tetragonal YScInN3(110) (I4mm, No. 107), 7.1 Å slab
functional: DFT-PBE
avg. NN distance rNN: 2.254 Å
slab thickness between the outermost nuclei: 4.821 Å
minimum nearest-neighbour distance: 2.161 Å

CaF2-type cobalt disilicide(111), 12.4 Å slab
functional: DFT-PBE
avg. NN distance rNN: 2.306 Å
slab thickness between the outermost nuclei: 10.60 Å
minimum nearest-neighbour distance: 2.293 Å

Sc2In, (10-10) film, about 9 Å thick, with Hf for the outermost Sc
functional: DFT-PBEsol
avg. NN distance rNN: 2.910 Å
thickness t measured between outermost atomic centres: 7.263 Å
distance from a substituent to the closest unsubstituted atom of the slab: 2.814 Å

Al4GeO8 (C2/m), (001) surface, 7.6 Å film
functional: DFT-PBE
avg. NN distance rNN: 1.797 Å
slab thickness between the outermost nuclei: 6.787 Å
minimum nearest-neighbour distance: 1.730 Å

monoclinic MnPd4Zn(010) (P21/m, No. 11), 4.1 Å slab
functional: DFT-PBE
remark: not the ground state
avg. NN distance rNN: 2.577 Å
slab thickness between the outermost nuclei: 2.444 Å
minimum nearest-neighbour distance: 2.521 Å

NiCuAl2 (P4/mmm), (110) surface, 6.1 Å film
functional: DFT-PBEsol
avg. NN distance rNN: 2.468 Å
slab thickness between the outermost nuclei: 4.274 Å
minimum nearest-neighbour distance: 2.389 Å

hexagonal Co3Si(0001) (P63/mmc, No. 194), 5.9 Å slab
functional: DFT-PBEsol
avg. NN distance rNN: 2.411 Å
slab thickness between the outermost nuclei: 4.072 Å
minimum nearest-neighbour distance: 2.399 Å

monoclinic GaAlSb2(010) (Cm, No. 8), 11.2 Å slab
functional: DFT-PBE
avg. NN distance rNN: 2.764 Å
slab thickness between the outermost nuclei: 9.304 Å
minimum nearest-neighbour distance: 2.680 Å

zinc-blende magnesium selenide(110) (F-43m, No. 216), 10.5 Å slab
functional: DFT-PBEsol
avg. NN distance rNN: 2.528 Å
slab thickness between the outermost nuclei: 8.678 Å
minimum nearest-neighbour distance: 2.494 Å

L12 Ag3In(111), 12.2 Å slab
functional: DFT-PBE
avg. NN distance rNN: 2.973 Å
slab thickness between the outermost nuclei: 10.29 Å
minimum nearest-neighbour distance: 2.960 Å

cubic Fe3Si (triiron silicide) (Fm-3m, No. 225), (110) facet, 5.9 Å slab
functional: DFT-PBE
avg. NN distance rNN: 2.420 Å
slab thickness between the outermost nuclei: 4.016 Å
minimum nearest-neighbour distance: 2.411 Å

Zn3SSeTe (P3m1), (11-20) surface, 8.1 Å film
functional: DFT-PBEsol
avg. NN distance rNN: 2.371 Å
slab thickness between the outermost nuclei: 7.002 Å
minimum nearest-neighbour distance: 2.254 Å

monoclinic Zr2Ti3N5(100) (C2/m, No. 12), 18.0 Å slab
functional: DFT-PBE
avg. NN distance rNN: 2.095 Å
slab thickness between the outermost nuclei: 16.77 Å
minimum nearest-neighbour distance: 1.910 Å

monoclinic TaTi2Se6 (C2/m, No. 12), two-dimensional structure, 2-layer-thick film
functional: r2SCAN+rVV10
avg. NN distance rNN: 2.554 Å
thickness t measured between outermost atomic centres: 9.332 Å
mean interlayer distance: 6.171 Å

trigonal ZnSiN2 (zinc silicon nitride) (P3m1, No. 156), (11-20) facet, 7.7 Å slab
functional: DFT-PBE
avg. NN distance rNN: 1.775 Å
slab thickness between the outermost nuclei: 6.743 Å
minimum nearest-neighbour distance: 1.642 Å

TaAl, thin (110)-oriented layer, slab thickness ca. 12 Å, Miller indices {100} in the underlying cubic lattice, Si substitution at the outermost Al positions
functional: DFT-PBEsol
avg. NN distance rNN: 2.752 Å
thickness t measured between outermost atomic centres: 9.768 Å
distance from a substituent to the closest unsubstituted atom of the slab: 2.726 Å